## Cr2O2BrCl, atomically thin sheet
HSEsol results
remark: doubtful: it includes the strain energy of another functional's geometry
energy of mixing from CrOBr and CrOCl as such sheets: -1.971 meV/atom